[BEEF-vdW] Mn4VFeGe2N2 [I422] (remark: doubtful: the cells may be in different spin or electronic states, so their differences needn't come from the stated change): formation energy referenced to the I4/mcm phases of Mn2FeGeN and Mn2VGeN = -7.003 meV/atom